r²SCAN on HSE06 geometries run on alpha-Al2O3 (R-3c, #167), indium on the aluminum site (InAl), q = -1, S = 1/2, approximately C3 symmetry (remark: this charge is never the stable one) finished: total net spin on aluminum atoms = 0.04 electrons, total net spin on indium atoms = 0.40 electrons, total net spin on oxygen atoms = 0.56 electrons